Simulation summary

Compound & Symmetry & System & Theory & Remark & Result & measured \\
\hline
rock-salt SiC & Fm-3m & +3% biaxial strain in the (001) plane & WC & - & calculated energy band gap 0.0 eV & unstrained SiC (6H, P63mc): band gap = 3.0 eV (300 K, indirect) \\
orthorhombic Ta$_3$Mo$_2$C$_5$ & #71 & - & MACE-MPA-0 (machine-learned potential) & - & formation energy from the elements -0.3 eV/atom & - \\
monoclinic Cs$_2$BiVO$_4$ & #5 & - & r²SCAN & - & max. atomic spin moment m$_s$ 1.582 μB & - \\
trigonal ordered Si$_{0.5}$Ge$_{2.5}$C & #156 & - & rev-vdW-DF2 & - & average volume per atom 17 A^3/atom & - \\
monoclinic Y$_2$Sc$_3$InSb$_6$ & #8 & - & PET-OMat-S (machine-learned potential) & without LO-TO splitting & maximum zone-center phonon frequency (no LO-TO splitting) 209 1/cm & - \\
SnGeSi4O12 & C2 & at 2 GPa & PBEsol & - & unit cell dimension a 8.693 Å; lattice constant b 4.788 Å; c 11.10 Å; crystallographic density D$_x$ 3.563 g cm⁻³; average nearest-neighbor distance 1.649 Å; minimum distance from Si to its nearest neighbors 1.620 Å & - \\
trigonal ZrTe$_2$ & #164 & - & LDA & - & bulk modulus B 35 GPa & - \\
In & Im-3m & - & PBE & - & DOS near E$_F$ (about ±0.2 eV) 0.486 states/eV per atom; mean Fermi speed 14.15 10⁵ m/s; C$_{11}$ 33.60 GPa; C$_{12}$ 34.13 GPa; C$_{44}$ 8.97 GPa & - \\